| Crystal | Space group | Case | Functional | Remark | Result |
|---|---|---|---|---|---|
| orthorhombic ordered Ta0.5Nb0.5P | #25 | -3% isotropic strain within the (001) plane | PBEsol | doubtful | density of states within about 0.2 eV of the Fermi level 0.128 states/eV per atom |
| monoclinic AgAu7O4 | #10 | - | PBEsol | - | volume 17.1 Å³ per atom |
| cubic K3MoBr6 | #225 | - | r2SCAN | doubtful | mean electron effective mass 1.71 electron masses |
| LiCuBr2 | - | freestanding sheet, in-plane uniaxial ε = -0.5%, ⊥ shortest lattice translation | PBE | doubtful: the reference from which the result counts may be unsound | ionization potential 5.48 eV |
| chalcopyrite LiGaTe2 | I-42d | - | PBE | - | lowest optical phonon at the zone centre (negative if imaginary) 47.07 cm⁻¹ |
| monoclinic ordered MoS0.5SeTe0.5 | #6 | -3% strain along the [010] axis, no transverse cell relaxation | GW (G0W0 from PBE) | - | computed smallest direct gap 1.330 eV |
| kagome FeSn | P6/mmm | - | SevenNet-l3i5 (machine-learned potential) | not the ground state | formation energy -0.04 eV per atom |
| tetragonal HfNbC2 | #123 | - | PET-OMat-S (machine-learned potential) | - | shear modulus (Hill average) 178.1 GPa; Young's modulus (Hill average) 434.2 GPa; elastic constant C11 488.5 GPa; elastic constant C12 169.7 GPa; elastic constant C13 112.0 GPa; elastic constant C33 555.4 GPa |
| PbSe | - | freestanding sheet, biaxially strained in plane by +2.4% | HSE06@PBE | - | computed smallest direct gap 1.744 eV |
| monoclinic ordered W0.75Mo0.25Se0.5Te1.5 | #6 | -4.5% isotropic strain within the (001) plane | rev-vdW-DF2 | - | density of states within about 0.4 eV of the Fermi level 0.317 states/eV per atom; energy relative to the unstrained cell 60.49 meV/atom; mean in-plane stress, positive in tension -9.194 GPa |
| tetragonal SrCa6Cd | #123 | -1.6% isotropic strain within the (001) plane | PBEsol | - | strain normal to the (001) plane 2.386 % |
| W3MoO12 | Pmmm | +1% uniaxial strain along [100], other dimensions held | PBE | - | computed smallest direct gap 0.388 eV |